Computed values

Pt4GeSi [C2/m], neutral Pt-on-Ge antisite, 24-atom cell, from the pure elements
functional: PBE
formation energy E_f: 2.35 eV

cristobalite-like BPO4, neutral B-site vacancy, 30-atom simulation cell, with respect to the elemental phases
functional: PBEsol
formation energy E_f: 11.71 eV

LaNi2B2C [#139], neutral antisite Ni on the B sublattice, 30-atom simulation cell, with respect to the elemental phases
functional: PBE
remark: doubtful: it includes the strain energy of another functional's geometry
formation energy E_f: 2.27 eV

In2AlGaO6 [R3], neutral Li interstitial, 40-atom cell, from the pure elements
functional: MACE-MPA-0+D3(BJ) (machine-learned potential)
formation energy E_f: -0.82 eV

α-AgGaO2 [#166], neutral interstitial O, 28-atom simulation cell, with respect to the elemental phases
functional: rSCAN
remark: doubtful: it includes the strain energy of another functional's geometry
formation energy E_f: 2.20 eV

ordered Mg0.8Cd0.2S [#8], neutral S-site vacancy (site 3 of 5), 30-atom simulation cell, with respect to the elemental phases
functional: PBE
formation energy E_f: 4.30 eV

ordered Ge0.125Si0.875 [#6], neutral Ge-site vacancy, Ge-rich limit, 32-atom supercell
functional: SevenNet-0 (machine-learned potential)
formation energy E_f: 2.30 eV

ordered ZnS0.5Se0.5 [#160], neutral antisite Zn on the S sublattice, 28-atom simulation cell, with respect to the elemental phases
functional: PBE
formation energy E_f: 4.54 eV